orthorhombic Ga2Au3Ba (Cmcm) was studied in r2SCAN meta-GGA, where its average volume of barium atoms by Bader partitioning equals 26.9 Å3, its average volume of gold atoms by Bader partitioning equals 25.3 Å3 and its average volume of gallium atoms by Bader partitioning equals 14.7 Å3. tetragonal TiErSi (P4/nmm) was studied in r2SCAN meta-GGA (remark: 4f moments left out), where its relative change in magnetic moment per unit volumetric strain, (dM/M)/(dV/V) equals 0.59 and its bulk modulus equals 98.4 GPa.